{"formula": "amorphous indium-zinc oxide (5:1 In:Zn)", "case": "O atom (bonded to 3 In and 1 Zn; 3.27 Å from the defect) at interstitial H (charge +1; as a hydroxyl; nearest metals In at 2.5 Å, In at 2.6 Å, In at 2.7 Å, In at 2.8 Å and In at 3.2 Å)", "xc": "HSE06 on r2SCAN geometries", "remark": "such values missed their lab check; a learned potential made the glass", "C_Q (e²qQ/h) of ¹⁷O [MHz]": 1.41}
{"formula": "amorphous multicomponent oxide with In, Ga and Zn cations in a mole ratio of 3:1:1", "case": "O atom (bonded to 3 In; 1.97 Å from the defect) at interstitial H (charge -1; as a hydroxyl; nearest metals Ga at 2.4 Å, Ga at 2.4 Å, In at 3.0 Å, In at 3.0 Å and Zn at 3.3 Å)", "xc": "HSE06 on r2SCAN geometries", "remark": "such values missed their lab check; a learned potential made the glass; metals trap two of the electrons, and in HSE06 such forms are almost never as stable as charge +1; includes a lasting rearrangement of the glass", "C_Q (e²qQ/h) of ¹⁷O [MHz]": 4.36}
{"formula": "amorphous multicomponent oxide with In, Ga and Zn cations in a mole ratio of 1:4:1", "case": "O atom (bonded to 2 In and 1 Ga; 2.41 Å from the defect) at interstitial H (charge -1; as a hydroxyl; nearest metals Ga at 2.4 Å, Ga at 2.4 Å, Ga at 2.5 Å, In at 2.6 Å and Ga at 2.8 Å)", "xc": "LAK on r2SCAN geometries", "remark": "such values missed their lab check; a learned potential made the glass; metals trap two of the electrons, and in HSE06 such forms are almost never as stable as charge +1; includes a lasting rearrangement of the glass", "C_Q (e²qQ/h) of ¹⁷O [MHz]": 4.83}
{"formula": "amorphous multicomponent oxide with In, Ga and Zn cations in a mole ratio of 5:1:6", "case": "O atom (bonded to 1 In, 1 Ga and 2 Zn; to 1 Ga and 2 Zn without the defect; 2.94 Å from the defect) at interstitial H (charge -1; as H on metal; nearest metals Zn at 1.6 Å, In at 2.0 Å, Zn at 2.4 Å, Zn at 2.6 Å and Zn at 3.2 Å)", "xc": "HSE06 on r2SCAN geometries", "remark": "such values missed their lab check; a learned potential made the glass; usually not the lowest form at this charge; includes a lasting rearrangement of the glass", "C_Q (e²qQ/h) of ¹⁷O [MHz]": 2.40}
{"formula": "amorphous indium-zinc oxide (1:1 In:Zn)", "case": "O atom (bonded to 2 In and 2 Zn; 3.86 Å from the defect) at an O vacancy holding two H (charge 0; as two H on metals; the missing O was bonded to 3 In and 1 Zn; nearest metals Zn at 1.9 Å, In at 2.1 Å, In at 2.2 Å, In at 2.8 Å and In at 3.0 Å)", "xc": "r2SCAN meta-GGA", "remark": "such values missed their lab check; a learned potential made the glass", "C_Q (e²qQ/h) of ¹⁷O [MHz]": 4.75, "EFG asymmetry parameter η": 0.35}
{"formula": "amorphous gallium-zinc oxide (5:1 Ga:Zn)", "case": "O atom (bonded to 3 Ga; 2.76 Å from the defect) at interstitial H (charge -1; as H on metal; nearest metals Zn at 1.6 Å, Ga at 1.8 Å, Ga at 2.7 Å, Ga at 2.8 Å and Ga at 2.8 Å)", "xc": "HSE06 on r2SCAN geometries", "remark": "such values missed their lab check; a learned potential made the glass; usually not the lowest form at this charge", "C_Q (e²qQ/h) of ¹⁷O [MHz]": 6.24}
{"formula": "amorphous indium-zinc oxide (2:1 In:Zn)", "case": "O atom (bonded to 1 In and 3 Zn; 2.77 Å from the defect) at interstitial H (charge +1; as a hydroxyl; nearest metals In at 2.6 Å, In at 2.6 Å, In at 2.7 Å, Zn at 2.8 Å and Zn at 2.9 Å)", "xc": "HSE06 on r2SCAN geometries", "remark": "such values missed their lab check; a learned potential made the glass", "C_Q (e²qQ/h) of ¹⁷O [MHz]": 2.39}
{"formula": "amorphous multicomponent oxide with In, Ga and Zn cations in a mole ratio of 1:3:6", "case": "O atom (bonded to 1 In, 1 Ga and 1 Zn; 2.59 Å from the defect) at an O vacancy (charge 0; the missing O was bonded to 1 Ga and 3 Zn; nearest metals Zn at 1.5 Å, Ga at 1.6 Å, Zn at 2.0 Å, Zn at 2.7 Å and Zn at 3.5 Å)", "xc": "HSE06 on r2SCAN geometries", "remark": "such values missed their lab check; a learned potential made the glass", "C_Q (e²qQ/h) of ¹⁷O [MHz]": 5.47}
{"formula": "amorphous multicomponent oxide with In, Ga and Zn cations in a mole ratio of 1:3:2", "case": "O atom (bonded to 2 Ga and 1 Zn; to 2 Ga and 2 Zn without the defect; 2.25 Å from the defect) at an O vacancy holding one H (charge -1; as H on metal; the missing O was bonded to 2 Ga and 2 Zn; nearest metals Ga at 1.8 Å, Zn at 2.2 Å, Ga at 2.4 Å, Zn at 3.3 Å and Ga at 3.6 Å)", "xc": "r2SCAN meta-GGA", "remark": "such values missed their lab check; a learned potential made the glass; metals trap two of the electrons, and in HSE06 such forms are almost never as stable as charge +1", "C_Q (e²qQ/h) of ¹⁷O [MHz]": 5.78, "EFG asymmetry parameter η": 0.49}
{"formula": "amorphous Ga2O3", "case": "O atom (bonded to 3 Ga; 2.76 Å from the defect) at an O vacancy holding two H (charge +2; as one H on metal and a hydroxyl; the missing O was bonded to 3 Ga; nearest metals Ga at 1.9 Å, Ga at 2.3 Å, Ga at 2.5 Å, Ga at 2.7 Å and Ga at 2.9 Å)", "xc": "LAK on r2SCAN geometries", "remark": "such values missed their lab check; a learned potential made the glass", "C_Q (e²qQ/h) of ¹⁷O [MHz]": 4.46}
{"formula": "amorphous InGaZnO4 of low density (5.24 g/cm³)", "case": "O atom (bonded to 2 Ga and 1 Zn; 3.85 Å from the defect) at interstitial H (charge +1; as a hydroxyl; nearest metals Ga at 2.4 Å, In at 2.6 Å, Zn at 2.7 Å, Ga at 2.9 Å and Zn at 3.4 Å)", "xc": "r2SCAN meta-GGA", "remark": "such values missed their lab check; a learned potential made the glass", "C_Q (e²qQ/h) of ¹⁷O [MHz]": 5.48, "EFG asymmetry parameter η": 0.65}
{"formula": "amorphous multicomponent oxide with In, Ga and Zn cations in a mole ratio of 3:2:1", "case": "O atom (bonded to 2 In and 1 Ga at 1.82 to 2.05 Å), defect-free, melt-quenched sample 8", "xc": "r2SCAN with semicore states", "remark": "such values missed their lab check; a learned potential made the glass", "C_Q (e²qQ/h) of ¹⁷O [MHz]": 4.50}
{"formula": "amorphous indium-gallium oxide (2:1 In:Ga)", "case": "O atom (bonded to 4 In; to 4 In and 1 Ga without the defect; 2.60 Å from the defect) at an O vacancy with one H 4.1 Å away (charge -1; as H on metal; the missing O was bonded to 1 In and 2 Ga; the metals nearest to the vacant site are In at 1.6 Å, In at 1.6 Å, In at 2.9 Å, In at 3.2 Å and Ga at 3.5 Å)", "xc": "r2SCAN meta-GGA", "remark": "such values missed their lab check; a learned potential made the glass; metals trap two of the electrons, and in HSE06 such forms are almost never as stable as charge +1", "C_Q (e²qQ/h) of ¹⁷O [MHz]": 2.07, "EFG asymmetry parameter η": 0.50}
{"formula": "amorphous indium-gallium oxide (3:1 In:Ga)", "case": "O atom (bonded to 4 In; 2.98 Å from the defect) at an O vacancy (charge 0; the missing O was bonded to 4 In; nearest metals In at 1.8 Å, In at 2.0 Å, In at 2.4 Å, In at 2.6 Å and In at 3.3 Å)", "xc": "HSE06 on r2SCAN geometries", "remark": "such values missed their lab check; a learned potential made the glass; it may ionize in a larger cell", "C_Q (e²qQ/h) of ¹⁷O [MHz]": -2.67}
{"formula": "amorphous gallium-zinc oxide (1:5 Ga:Zn)", "case": "O atom (bonded to 2 Ga and 1 Zn; 3.84 Å from the defect) at interstitial H (charge -1; as a hydroxyl; nearest metals Zn at 2.5 Å, Zn at 2.5 Å, Zn at 3.3 Å, Zn at 3.4 Å and Zn at 3.6 Å)", "xc": "r2SCAN meta-GGA", "remark": "such values missed their lab check; a learned potential made the glass; it may ionize in a larger cell; metals trap two of the electrons, and in HSE06 such forms are almost never as stable as charge +1", "C_Q (e²qQ/h) of ¹⁷O [MHz]": 4.57, "EFG asymmetry parameter η": 0.49}
{"formula": "amorphous multicomponent oxide with In, Ga and Zn cations in a mole ratio of 2:1:3", "case": "O atom (bonded to 2 In and 2 Zn; 3.61 Å from the defect) at an O vacancy holding two H (charge 0; as two H on metals; the missing O was bonded to 3 In and 1 Zn; nearest metals In at 2.0 Å, In at 2.1 Å, Zn at 2.5 Å, In at 2.6 Å and Zn at 3.2 Å)", "xc": "HSE06 on r2SCAN geometries", "remark": "such values missed their lab check; a learned potential made the glass", "C_Q (e²qQ/h) of ¹⁷O [MHz]": -1.71}